Ca2ScAsO6 (Fm-3m)
functional: QSGW
calculated smallest direct gap: 7.678 eV

Cs2GeClBr5 (No. 107)
functional: HSE
calculated smallest direct gap: 2.300 eV

Li3LaAs2 (P-3m1)
functional: HSE
calculated smallest direct gap: 1.389 eV
median energy of the optical transitions: 3.844 eV

TlInF6 (R-3), on the lattice of TlGaF6
functional: GGA-PBEsol
calculated smallest direct gap: 2.946 eV

C7H10O5 (No. 1)
functional: HSE
calculated smallest direct gap: 6.666 eV

C2H6Br5SeTa (No. 36), in the unit cell of C2H6Cl5SeTa
functional: ωB97X
calculated smallest direct gap: 7.521 eV

Sn3Ge3Se5Te (P4mm), +1.6% biaxial strain in the (001) plane
functional: LDA
calculated smallest direct gap: 0.484 eV

CsRbLi2Cd2Te4 (No. 21)
functional: TASK
calculated smallest direct gap: 2.925 eV

Tl2NbO3F (No. 107), ε_[100] = -1.5%, uniaxial
functional: HSE
calculated smallest direct gap: 3.655 eV

Cd2Zn4S2TeSe3 (No. 8), ε_[001] = -2%, uniaxial
functional: HSE
calculated smallest direct gap: 1.854 eV
energy relative to the unstrained cell: 2.231 meV/atom
uniaxial stress, positive in tension: -1.325 GPa

B2Cl3I3 (No. 174), P = 1 GPa
functional: evGW0@PBEsol
calculated smallest direct gap: 4.950 eV

Mg2Hg3S5 (No. 119)
functional: r²SCAN+rVV10
calculated smallest direct gap: 1.038 eV

CaNaAuGeS4 (No. 5)
functional: sX-LDA
calculated smallest direct gap: 2.584 eV

NaBeAs (No. 194), under biaxial strain of -2% in the (10-10) plane
functional: HSE12s
calculated smallest direct gap: 2.262 eV

C10H22MgN4O16P4 (No. 2), P = 8 GPa
functional: HSE06+D3(BJ)
calculated smallest direct gap: 5.473 eV
hole mass (harmonic mean over directions): 3.245 m_e

AuInS2 (P42/m), +1% biaxial strain in the (001) plane
functional: r²SCANh
calculated smallest direct gap: 4.122 eV

C2H3P (No. 36)
functional: HSE06+D3
calculated smallest direct gap: 4.676 eV

LuScTa2O8 (No. 3)
functional: r²SCANh
calculated smallest direct gap: 5.528 eV

C16H22O8 (P-1), at 3 GPa
functional: DD-r²SCANH
calculated smallest direct gap: 5.299 eV

Pb3ZnSSe3 (Amm2), at 1.5 GPa
functional: evGW0@r²SCAN
calculated smallest direct gap: 0.755 eV

Ga2SiSe (No. 122), +3% shear, axes [100] and [001]
functional: r²SCAN
calculated smallest direct gap: 1.387 eV

AuZnI3 (No. 12)
functional: HSE
remark: doubtful: the cell's symmetry or starting geometry may have kept it from a lower structure
calculated smallest direct gap: 1.859 eV
median energy of the optical transitions: 6.184 eV

Sr4Ga6O12S (No. 217), under biaxial strain of +1.5% in the (001) plane
functional: r²SCAN
calculated smallest direct gap: 2.934 eV

ZnCd5O6 (No. 157)
functional: M05-2X
calculated smallest direct gap: 4.144 eV

C18H14O2Se2 (No. 2)
functional: DD-r²SCANH
remark: doubtful: the k-mesh, or the interpolation on it, may be too coarse
calculated smallest direct gap: 1.613 eV

PbBi2O6 (P-31m)
functional: r²SCAN
remark: doubtful
calculated smallest direct gap: 1.227 eV

orthorhombic SrZrO3 (No. 62), ε = +2.4% along [100], all other strain components zero
functional: HSE
calculated smallest direct gap: 5.284 eV
energy relative to the unstrained cell: 6.643 meV/atom
uniaxial stress, positive in tension: 6.331 GPa

rock-salt MgS (Fm-3m)
functional: HSE
calculated smallest direct gap: 4.871 eV
energy relative to the zinc blende structure: -22.45 meV/atom

orthorhombic AgCNS
functional: HSE
calculated smallest direct gap: 3.594 eV

Sr3As2 (No. 43)
functional: HSE
calculated smallest direct gap: 1.575 eV
hole mass (harmonic mean over directions): 1.907 m_e

Ac2HfN2Te2 (I4/mmm)
functional: HSE
calculated smallest direct gap: 1.511 eV
median energy of the optical transitions: 5.655 eV

Hg2Cd6S7Se (P3m1), on the lattice of Pb2Cd6S7Se
functional: HSE
calculated smallest direct gap: 0.992 eV
median energy of the optical transitions: 5.489 eV